DFT results

Task: estimate the PET-OMat-S+D3(BJ) (machine-learned potential) result for In-site Mg (Mg_In) in Al3InO6 [R3, no. 146] (sublattice concentration 1/4).
Answer: ΔE_sub -1.75 eV

Q: What does PBEsol give for Ga-site Si (Si_Ga) in GaN (sublattice concentration 1/18)?
A: The lattice parameter a is 3.181 Å, the c lattice constant is 5.197 Å, the average distance from the impurity site to the 4 nearest atoms is 1.787 Å and the relative change in volume per atom is 0.005 %.

Task: estimate the MS2 result for Sr3La4 [Cm].
Answer: near-Fermi-level density of states (DOS, window half-width ≈ 0.4 eV) 1.500 states/eV per atom

Q: What does PBE give for the (11-20) surface of Ga2InPSb2 [P3m1, no. 156] (8.7-Å-thick slab)?
A: The calculated E_gap is 0.86 eV.

Q: What does LDA give for a sheet of Sb2S3 [R-3m] (3 layers)?
A: The calculated E_gap is 0.30 eV.
When bulk Sb2S3 (orthorhombic, Pnma) is measured, the band gap is 1.7 eV (300 K).

Task: estimate the r²SCAN+D3(BJ)-ATM result for the (10-10) surface of 6H-ZnS [P63mc] (4.4 Å film).
Answer: ionization energy 5.17 eV
Experimentally, ZnS (phase not stated) has an ionisation energy of 7.5 eV (photothreshold).

Q: What does PBEsol give for the (11-20) surface of SeSnTe [P3m1, no. 156] (10.3-Å-thick slab)?
A: The near-Fermi-level density of states (DOS, window half-width ≈ 0.2 eV) is 0.450 states/eV per atom.

Q: What does LDA give for the (11-20) surface of AlGaN2 [P3m1, no. 156] (7.9-Å-thick slab)?
A: The ionization energy is 5.99 eV.